Computed values

Calculations on orthorhombic KCuHfS<sub>3</sub> [Cmcm] with r2SCAN yield a total magnetic moment per atom of 0.0 Bohr magnetons per atom.

With r2SCAN, we obtain for triclinic Si<sub>6</sub>P<sub>3</sub>H<sub>11</sub> [P1] a total magnetic moment per atom of 0.0 Bohr magnetons per atom.

With r2SCAN, we obtain for tetragonal CoPt<sub>2</sub>Zn [I4/mmm] a total magnetic moment per atom of 0.6 Bohr magnetons per atom.

Calculations on Mn3Co3B2C [P-6] with r2SCAN yield a total magnetic moment per atom of 1.4 Bohr magnetons per atom.

Calculations on monoclinic SrTeO<sub>3</sub> [P2<sub>1</sub>/c] with r2SCAN yield a total magnetic moment per atom of 0.0 Bohr magnetons per atom.

With r2SCAN+U+rVV10, we obtain for Mn3Si4O12 [P4/nbm] a total magnetic moment per atom of 0.0 Bohr magnetons per atom.

Calculations on orthorhombic CaNiRh<sub>2</sub>B<sub>2</sub> [Cmmm] with r2SCAN yield a total magnetic moment per atom of 0.0 Bohr magnetons per atom.

With r2SCAN, we obtain for rhombohedral LiAg<sub>4</sub>As<sub>2</sub> [R-3m] a total magnetic moment per atom of 0.0 Bohr magnetons per atom.

With PBE, we obtain for rhombohedral CsLaFeI<sub>7</sub> [R3m] a total magnetic moment per atom of 0.0 Bohr magnetons per atom.

With HSE06, we obtain for rhombohedral KLuTe<sub>2</sub> [R-3m] a total magnetic moment per atom of 0.0 Bohr magnetons per atom.

With r2SCAN, we obtain for tetragonal Ba<sub>5</sub>Pt<sub>2</sub>Bi [I4/mcm] a total magnetic moment per atom of 0.0 Bohr magnetons per atom.

Calculations on Ag4MoO4 [F-43m] with r2SCAN yield a total magnetic moment per atom of 0.0 Bohr magnetons per atom.

Calculations on triclinic KCuP<sub>2</sub>S<sub>6</sub> [P1] with r2SCAN+rVV10 yield a total magnetic moment per atom of 0.0 Bohr magnetons per atom.

With r2SCAN, we obtain for Cs2Ca3Br8 [R-3m] a total magnetic moment per atom of 0.0 Bohr magnetons per atom.

With r2SCAN, we obtain for CaSiF6 [P312] a total magnetic moment per atom of 0.0 Bohr magnetons per atom.

With r2SCANh, we obtain for monoclinic Ba<sub>4</sub>HfTi<sub>3</sub>O<sub>12</sub> [Cm] a total magnetic moment per atom of 0.0 Bohr magnetons per atom.

With PBE, we obtain for TlSrI3 [R3c] a total magnetic moment per atom of 0.0 Bohr magnetons per atom.

With r2SCAN+rVV10, we obtain for trigonal NaLu<sub>2</sub>AuO<sub>4</sub> [P-3m1] a total magnetic moment per atom of 0.0 Bohr magnetons per atom.

With r2SCAN, we obtain for tetragonal Pb<sub>2</sub>BiO<sub>6</sub> [P4<sub>2</sub>/mnm] a total magnetic moment per atom of 0.0 Bohr magnetons per atom.

With r2SCAN, we obtain for tetragonal BaMn<sub>3</sub>NiP<sub>3</sub> [P4/nmm] a total magnetic moment per atom of 0.0 Bohr magnetons per atom.

Calculations on tetragonal Rb<sub>5</sub>OI<sub>2</sub>Br [P4/mmm] with r2SCAN+rVV10 yield a total magnetic moment per atom of 0.0 Bohr magnetons per atom.

Calculations on cubic CoAl<sub>2</sub>O<sub>4</sub> [Fd-3m] with r2SCAN+U yield a total magnetic moment per atom of 0.0 Bohr magnetons per atom.

Calculations on hexagonal LiMgPtP [P6<sub>3</sub>mc] with PBE yield a total magnetic moment per atom of 0.0 Bohr magnetons per atom.

Calculations on I [Fm-3m] with PBE yield a total magnetic moment per atom of 0.0 Bohr magnetons per atom.